Calculated properties

Task: estimate the rev-vdW-DF2 result for the reaction CH2C(O)CHCHC(CC)CC* + O* → CH2C(O)CHCC(CC)CC* + OH* on the Ru(10-11) surface (remark: this method missed its lab check).
Answer: reaction barrier referenced to the separately adsorbed reactants 2.11 eV